DFT results

crystal	case	functional	remark	total energy of the corresponding bulk phase relative to the bulk m-phase (P21/c) [meV per cation]
Pbcn ZrO2 (100) slab in vacuum (6 cation layers)	indices for (a, b, c) = (5.0, 5.6, 5.2) Å, 1 HF(ads) per 29 Å² on each side	r²SCAN+rVV10	not checked against measurements	142.5